Simulation summary

| Formula | Symmetry | Theory | Volume-normalized absorption cross section of a small nanosphere in water (400–700 nm) [μm²/μm³] | Volume-normalized absorption cross section of a small nanosphere in water (700–1350 nm) [μm²/μm³] |
|---|---|---|---|---|
| Ru2SnZn | Fm-3m | DFT-r2SCAN | 17 | 12 |
| Ag3Ba2Mg | Fmmm | DFT-r2SCAN | 42 | 6.9 |
| Au2BiPd | Pmmn | DFT-r2SCAN | 15 | 3.6 |
| Ag4InY5 | P4/mmm | DFT-r2SCAN | 24 | 8.5 |
| NbNi2Pt2 | C2/c | DFT-r2SCAN | 9.0 | 3.3 |
| Sr2MgIn7 | P-4m2 | DFT-r2SCAN | 11 | 4.8 |
| Ca6InZn | I4/mmm | DFT-r2SCAN | 53 | 4.6 |
| AsRhTi | Pnma | DFT-r2SCAN | 12 | 3.6 |
| HfPdPt | I4mm | DFT-r2SCAN | 12 | 6.9 |
| Al4Ga3La2Mg | P-4m2 | DFT-r2SCAN | 11 | 4.7 |
| LaNiRhGaAs | P4/nmm | DFT-r2SCAN | 21 | 7.1 |
| Ba2Bi5Pt | I4mm | r²SCAN+rVV10 | 21 | 5.6 |
| AuCo4Ti5 | P4/mmm | DFT-r2SCAN | 9.7 | 6.6 |
| CuSc6Se5 | C2/m | DFT-r2SCAN | 24 | 9.7 |
| CuSn2 | Pnma | DFT-r2SCAN | 7.4 | 1.8 |
| InMgNi2 | P6_3/mmc | DFT-r2SCAN | 22 | 6.4 |
| CuHfZn | Immm | DFT-r2SCAN | 17 | 5.9 |
| Zr6Pd16Al7 | Fm-3m | DFT-r2SCAN | 17 | 5.1 |
| WB2 | R-3m | DFT-r2SCAN | 15 | 6.3 |
| Ba2LaMg9 | R-3m | DFT-r2SCAN | 22 | 5.2 |
| Sr4Bi3 | I-43d | r²SCAN+rVV10 | 8.4 | 8.6 |
| Ca2PdZn3 | R-3m | DFT-r2SCAN | 33 | 3.7 |
| AsLaPdRhSb | P4/nmm | DFT-r2SCAN | 18 | 8.8 |
| Ca3Ge3Zn2 | Cmcm | DFT-r2SCAN | 9.4 | 3.1 |
| MoRh2Zr3 | P4/mmm | DFT-r2SCAN | 13 | 4.6 |
| Fe4RuW | F-43m | DFT-r2SCAN | 10 | 3.4 |
| Al4HfRu5 | P4/mmm | DFT-r2SCAN | 16 | 10 |
| CoRhPt6 | P4/mmm | DFT-r2SCAN | 11 | 2.7 |
| rhombohedral chromium(III) selenide | R-3 | DFT-r2SCAN | 11 | 4.8 |
| Sr3AuAl3Si2 | P-62m | DFT-r2SCAN | 13 | 3.1 |
| Au4Ca5Ge | P4/mmm | DFT-r2SCAN | 39 | 3.6 |
| AgZn2Zr2 | P4/mbm | DFT-r2SCAN | 18 | 5.4 |